DFT results

Formula & Case & Functional & Quadrupole coupling eQVzz/h of ⁶⁹Ga [MHz] & Net spin on the atom (in its Voronoi cell) [electrons] \\
\hline
α-gallium nitride & Ir_Ga defect, charge +1, spin 1/2, about Cs symmetry, nucleus: Ga with 4 N at 1.93 to 1.99 Å, 3.13 Å from the atom with the most spin, mean of 2 alike & r2SCAN on HSE06 geometries & 14.4 & 0.000 \\